Calculated properties

FePtZnCu in I-4m2; MACE-MPA-0 (machine-learned potential); lowest zone-center optical phonon frequency (negative if imaginary) 118.3 cm⁻¹
rhombohedral TiFe₂NiO₆ in R3, #146; r2SCAN (remark: doubtful); lowest zone-center optical phonon frequency (negative if imaginary) 168.5 cm⁻¹
monoclinic C₅H₁₀N₂O₆ in P2₁, #4, at a pressure of 4 GPa; CHGNet 0.3.0+D3(BJ) (machine-learned potential) (remark: doubtful: it relaxed to a cell whose proportions differ from the given one's by over 8%); lowest zone-center optical phonon frequency (negative if imaginary) 48.15 cm⁻¹
orthorhombic Ga₄Rh₆NbTi in Cmmm, #65; PET-MAD-S 1.6 (machine-learned potential); lowest zone-center optical phonon frequency (negative if imaginary) 67.65 cm⁻¹
cubic PbSrO₃ in Pm-3m, #221; HSE06; lowest zone-center optical phonon frequency (negative if imaginary) -92.24 cm⁻¹
Al5N3O3 in Pmm2; PBEsol; lowest zone-center optical phonon frequency (negative if imaginary) 110.0 cm⁻¹
GdC2 in C2/c; PET-OMat-S (machine-learned potential); lowest zone-center optical phonon frequency (negative if imaginary) 89.52 cm⁻¹
hexagonal PdY₈ in P-62m, #189; SevenNet-l3i5 (machine-learned potential); lowest zone-center optical phonon frequency (negative if imaginary) 39.23 cm⁻¹
orthorhombic Cu₃AgRu₂ in Amm2, #38; HSE06; lowest zone-center optical phonon frequency (negative if imaginary) 43.52 cm⁻¹
SrClI in C2/m; PBEsol+D3(BJ); lowest zone-center optical phonon frequency (negative if imaginary) 43.87 cm⁻¹
Pd3Cu2 in R-3m; PBEsol; lowest zone-center optical phonon frequency (negative if imaginary) 61.39 cm⁻¹
tetragonal PdPt₂Ni₂Ru in P4/mmm, #123; PBEsol; lowest zone-center optical phonon frequency (negative if imaginary) 84.10 cm⁻¹
orthorhombic Al₂SrO₄ in Ama2, #40; rigid-ion Morse (force field); lowest zone-center optical phonon frequency (negative if imaginary) -41.82 cm⁻¹
orthorhombic Si₂GeSn in Pmm2, #25, ε_biax = +3% in the (001) plane; PET-OMAD-S (machine-learned potential); lowest zone-center optical phonon frequency (negative if imaginary) 75.95 cm⁻¹
GaB3N3As in P3m1; GFN1-xTB (tight binding); lowest zone-center optical phonon frequency (negative if imaginary) 104.6 cm⁻¹
tetragonal Ag₂Pd₅Se in I4mm, #107; PET-OMat-S (machine-learned potential); lowest zone-center optical phonon frequency (negative if imaginary) 38.85 cm⁻¹
Mg2Hg2STe3 in P3m1; PBEsol; lowest zone-center optical phonon frequency (negative if imaginary) 16.63 cm⁻¹
HfSnSe4 in P-3m1; rev-vdW-DF2; lowest zone-center optical phonon frequency (negative if imaginary) 23.26 cm⁻¹
ZrFeRhIn in F-43m; PBEsol; lowest zone-center optical phonon frequency (negative if imaginary) 189.0 cm⁻¹
rhombohedral Ba₄Se₃ in R-3m, #166; r2SCAN; lowest zone-center optical phonon frequency (negative if imaginary) 31.67 cm⁻¹
cubic NiCuCoTi in F-43m, #216; PET-OMat-S (machine-learned potential); lowest zone-center optical phonon frequency (negative if imaginary) 131.1 cm⁻¹
cubic ZrTlAg₃S₄ in P-43m, #215; PBEsol; lowest zone-center optical phonon frequency (negative if imaginary) 43.19 cm⁻¹; direction-averaged optical dielectric constant 6.196; mean long-wavelength refractive index 2.489; signed birefringence (n_ε − n_ω) 0.000
hexagonal TlPdSr in P-62m, #189; r2SCAN; lowest zone-center optical phonon frequency (negative if imaginary) 54.73 cm⁻¹
CrGa2 in P6/mmm; PET-OMat-S (machine-learned potential); lowest zone-center optical phonon frequency (negative if imaginary) 59.27 cm⁻¹